First-principles data

formula; symmetry; case; method; calculated electronic band gap [eV]
CdSiSb2; -; film, in (110) orientation,, ~9 Å thick, indexed on the ordered crystal's axes, outermost Sb replaced by Bi; HSE06 hybrid DFT; 0.61
CaLa2RhS2O4; P-1; -; DFT (PBEsol); 0.00
triclinic SrAs2Se2S2; P1; -; HSE06 hybrid DFT; 1.96
tetragonal CoVTa; P4/nbm; -; r2SCAN+rVV10; 0.00
triclinic GaSe2; P-1; nanosheet, 1 ML; HSE06+D3; 1.62
Hg2Zn3S5; Imm2; (100) surface, 7.8 Å film; BEEF-vdW; 1.62
Ru3PtZn; C2/c; -; r2SCAN+SOC; 0.00
tetragonal Ni3PtCo(110); I4mm; 5.5 Å thick; HISS; 0.00
sodium antimony disulfide; -; film, in (001) orientation,, ca. 11 Å thick, outermost sodium exchanged for silver; HSE06 hybrid DFT; 0.88
Zr2NbSe6; C2/m; -; HSE03; 0.00
orthorhombic Zn2Mg6SeS5Te2; Fmm2; -; HSE06 hybrid DFT; 2.27
cubic InZn3Pt4Mg4; P-43m; -; HSE06 hybrid DFT; 0.00
monoclinic Ag3Au2Pd2(110); C2/m; 7.3 Å thick; HSE06 hybrid DFT; 0.00
Hf2NbVN4; Cm; (010) surface, 6.2 Å film; optPBE-vdW; 0.00
tetragonal Ni4TaP2(001); P42/mnm; 5.2 Å thick; HSE06 hybrid DFT; 0.00
monoclinic Co2PtCuO4; P2/m; -; DFT (PBEsol); 0.00